[GGA-PBEsol] AlN, V_Al⁰, supercell of 36 atoms: cell spin magnetic moment = 3 Bohr magnetons, highest spin moment of any atom = 0.422 Bohr magnetons